amorphous Hf55Si36Ta9 oxide / r2SCAN+rVV10 (remark: a learned potential made the glass) / density ρ: 6.360 g/cm^3 / elastic modulus (E): 91.3 GPa / average cation coordination: 5.25 / mean bond length ⟨d⟩: 1.949 Å / formation energy E_f: -3.34 eV/atom
amorphous hafnium zirconium oxynitride (Zr/(Hf+Zr) = 0.08, N/(N+O) = 0.33) / r2SCAN (remark: a learned potential made the glass) / ε(0): 23.5
amorphous Sb25Ge21S38Se16 / r2SCAN (remark: a learned potential made the glass) / ε(0): 15.2
amorphous Al39Zn38B23 oxide / r2SCAN (remark: a learned potential made the glass) / ε(0): 8.56
amorphous Hf₀.₈₈Ta₀.₀₇Si₀.₀₅O₂.₀₄ / r2SCAN with HSE06's shift (remark: a learned potential made the glass) / theoretical E_g (Tauc): 5.21 eV / refractive index at 633 nm: 2.086
amorphous InSnGaOx (In:Sn:Ga = 39:39:22) / r2SCAN (remark: a learned potential made the glass) / ε(0): 15.1
amorphous Se₀.₃₉Te₀.₃₃Ge₀.₂₈ / r2SCAN (remark: a learned potential made the glass) / ε(0): 14.1
amorphous Al56Si44 oxynitride with 32% N / r2SCAN (remark: a learned potential made the glass) / energy of formation: -2.359 eV/atom
amorphous Hf₀.₃₅Ti₀.₂₉Al₀.₂Si₀.₁₆O₁.₉ / r2SCAN with HSE06's shift (remark: a learned potential made the glass) / theoretical E_g (Tauc): 4.35 eV / refractive index at 633 nm: 1.997
amorphous Al₀.₇Si₀.₃O₁.₆₅ / r2SCAN+rVV10 (remark: a learned potential made the glass) / density ρ: 2.934 g/cm^3 / elastic modulus (E): 117 GPa / average cation coordination: 4.43 / mean bond length ⟨d⟩: 1.761 Å / formation energy E_f: -3.11 eV/atom
amorphous Se₀.₄₈Ge₀.₂₆Si₀.₂₆ / r2SCAN+rVV10 (remark: a learned potential made the glass) / density ρ: 3.933 g/cm^3 / elastic modulus (E): 29.6 GPa / ⟨CN⟩: 3.03 / mean bond length ⟨d⟩: 2.396 Å / formation energy E_f: -0.185 eV/atom
amorphous Sb₀.₃₈Se₀.₃₇Ge₀.₂₅ / r2SCAN with HSE06's shift (remark: a learned potential made the glass; this method failed a lab check: Tauc gap, between like materials) / theoretical E_g (Tauc): 0.566 eV
amorphous Si₀.₆₆P₀.₂₈Al₀.₀₆O₂.₁₁ / r2SCAN+rVV10 (remark: a learned potential made the glass) / density ρ: 2.279 g/cm^3 / elastic modulus (E): 57.2 GPa / average cation coordination: 4.04 / mean bond length ⟨d⟩: 1.607 Å / formation energy E_f: -2.75 eV/atom
amorphous Zr₀.₄₃Al₀.₃₁Bi₀.₂₆O₁.₇₁ / r2SCAN+rVV10 (remark: a learned potential made the glass) / density ρ: 5.939 g/cm^3 / elastic modulus (E): 101 GPa / average cation coordination: 5.62 / mean bond length ⟨d⟩: 2.105 Å / formation energy E_f: -2.95 eV/atom
amorphous silicon-nitrogen-hydrogen (46 at.% Si, 33 at.% N and 21 at.% H, 2.543 g/cc) / r2SCAN with HSE06's shift (remark: a learned potential made the glass; this method failed a lab check: refractive index) / refractive index at 633 nm: 2.602
amorphous Co70Al18Zr12 / r2SCAN (remark: a learned potential made the glass) / density ρ: 7.399 g/cm^3 / ⟨CN⟩: 12.4 / mean bond length ⟨d⟩: 2.622 Å / formation energy E_f: -0.103 eV/atom
amorphous Hf₀.₇₆Si₀.₂₄Ox / r2SCAN with HSE06's shift (remark: a learned potential made the glass) / theoretical E_g (Tauc): 5.71 eV / refractive index at 633 nm: 1.950
amorphous Te₀.₇₂Ge₀.₁₅As₀.₁₃ / r2SCAN+rVV10 (remark: a learned potential made the glass) / density ρ: 5.397 g/cm^3 / elastic modulus (E): 19.7 GPa / ⟨CN⟩: 2.54 / mean bond length ⟨d⟩: 2.688 Å / formation energy E_f: 0.0846 eV/atom
amorphous Ta70Al30 oxide / r2SCAN (remark: a learned potential made the glass) / ε(0): 13.2
amorphous Zr₀.₅₇Si₀.₂₆Hf₀.₁₇Ox / r2SCAN (remark: a learned potential made the glass) / ε(0): 17.9
amorphous Sb26As14Se60 / r2SCAN with HSE06's shift (remark: a learned potential made the glass) / refractive index at 1550 nm: 3.191
amorphous Sn₀.₅₁Zn₀.₁₈In₀.₁₇Ga₀.₁₄O₁.₆₆ / r2SCAN (remark: a learned potential made the glass) / ε(0): 14.2
amorphous silicon boron oxynitride (B/(Si+B) = 0.21, N/(N+O) = 0.47) / r2SCAN (remark: a learned potential made the glass) / ε(0): 5.76
amorphous Ti₀.₄₃Nb₀.₂₉Si₀.₂₈O₂.₁₅ / r2SCAN (remark: a learned potential made the glass) / ε(0): 17.0
amorphous Zr₀.₄₇Hf₀.₃Ti₀.₂₃Ox / r2SCAN+rVV10 (remark: a learned potential made the glass) / density ρ: 6.355 g/cm^3 / elastic modulus (E): 129 GPa / average cation coordination: 6.34 / mean bond length ⟨d⟩: 2.092 Å / formation energy E_f: -3.60 eV/atom
amorphous Zr₀.₇₇Hf₀.₁₄Ta₀.₀₉O₂.₀₄ / r2SCAN (remark: a learned potential made the glass) / ε(0): 23.4
amorphous Zr₀.₅₇Sc₀.₃₅Sr₀.₀₈O₁.₇₅ / r2SCAN (remark: a learned potential made the glass) / ε(0): 21.6
amorphous Hf₀.₃₅Zr₀.₂₉Al₀.₂Nb₀.₁₆O₁.₉₈ / r2SCAN (remark: a learned potential made the glass) / ε(0): 18.1
amorphous N₀.₅Si₀.₄₂O₀.₀₈ (2.878 g/cc) / r2SCAN with HSE06's shift (remark: a learned potential made the glass; this method failed a lab check: refractive index) / refractive index at 633 nm: 2.014
amorphous Si₀.₉₂Zr₀.₀₈Ox / r2SCAN (remark: a learned potential made the glass) / ε(0): 4.33
Fe₀.₅₆Co₀.₁₆Si₀.₁₆B₀.₁₂ glass / r2SCAN (remark: a learned potential made the glass) / density ρ: 7.084 g/cm^3 / ⟨CN⟩: 12.1 / mean bond length ⟨d⟩: 2.489 Å / formation energy E_f: -0.0675 eV/atom
amorphous Fe78B15Zr7 / r2SCAN (remark: a learned potential made the glass) / density ρ: 7.342 g/cm^3 / ⟨CN⟩: 12.2 / mean bond length ⟨d⟩: 2.549 Å / formation energy E_f: 0.0211 eV/atom